{"formula": "Bi substituting for Au at the Σ7 (321)[-111] symmetric tilt grain boundary in fcc Au", "case": "one Bi atom per 0.32 nm² of boundary, pulled along its normal at 0 K with the lateral lattice held, 44-site bicrystal 5.1 Å across at its narrowest with boundaries 12 Å apart, strain counted from the clean bicrystal's length", "xc": "r²SCAN", "Au–Au separation of the most stretched neighbour pair at 0% strain [angstrom]": 3.04, "maximum void radius (center to nearest nucleus) at 0% strain [angstrom]": 2.2, "maximum void radius (center to nearest nucleus) at 18% strain [angstrom]": 2.7, "maximum relative lateral slip of neighbor atoms at 18% strain [angstrom]": 2.6}